Simulation summary

When a C atom (in C8H21HfN2O; bonded to 2 H, N and C; one of 4 alike) of the adsorbed product of the step O-Hf(NEt2)3* + H2O → O-Hf(NEt2)2(OH)* + HNEt2 (earlier: Hf(NEt2)4 binds at O-H and loses NEt2 as HNEt2) on α-cristobalite SiO₂ (101) with silanol number α_OH = 4.9 nm⁻² (single silanols) (surface coverage 0.61 nm⁻²) is calculated with r²SCAN ΔSCF on r²SCAN+rVV10 geometries (remark: not checked against measurements; the product may have lower forms), the core-level C 1s binding-energy shift (relative to C bonded to 2 H, N and C in gaseous Hf(NEt2)4) is -0.06 eV, the initial-state part of the C 1s shift (relative to C bonded to 2 H, N and C in gaseous Hf(NEt2)4) is 0.39 eV and the final-state (screening) part of the C 1s shift (relative to C bonded to 2 H, N and C in gaseous Hf(NEt2)4) is -0.45 eV.

When a C atom (in C9H15Pt; bonded to H, 2 C and Pt; one of 4 alike) of the adsorbed product of the step Pt(MeCp)Me3 → C9H15Pt* + H* (Pt(MeCp)Me3 dissociates at a C-H bond of the ring's methyl) on O(2×2)/Ru(0001) surface with hcp-site O at 1/4 ML coverage (surface coverage 0.99 nm⁻²) is calculated with r²SCAN ΔSCF on r²SCAN+rVV10 geometries (remark: not checked against measurements; the product may have lower forms), the core-level C 1s binding-energy shift (relative to C bonded to H, 2 C and Pt in gaseous Pt(MeCp)Me3, 1.43, 1.43 and 2.33 Å from its heavy neighbours, after adding the adsorbate-free surface's work function) is -0.20 eV, the initial-state part of the C 1s shift (relative to C bonded to H, 2 C and Pt in gaseous Pt(MeCp)Me3, 1.43, 1.43 and 2.33 Å from its heavy neighbours, after adding the adsorbate-free surface's work function) is 1.52 eV and the final-state (screening) part of the C 1s shift (relative to C bonded to H, 2 C and Pt in gaseous Pt(MeCp)Me3, 1.43, 1.43 and 2.33 Å from its heavy neighbours, after adding the adsorbate-free surface's work function) is -1.72 eV.

We ran r²SCAN ΔSCF on r²SCAN+rVV10 geometries on a C atom (bonded to 3 H and N; one of 3 alike) of intact adsorbed NMe3 on amorphous HfO₂ surface at a coverage of 6.7 OH per nm² (surface coverage 0.84 nm⁻²) (remark: not checked against measurements; one small patch, and a learned potential made the glass) and found that its core-level C 1s binding-energy shift (relative to C bonded to 3 H and N in gaseous NMe3) is -0.91 eV, its initial-state part of the C 1s shift (relative to C bonded to 3 H and N in gaseous NMe3) is 0.52 eV and its final-state (screening) part of the C 1s shift (relative to C bonded to 3 H and N in gaseous NMe3) is -1.43 eV.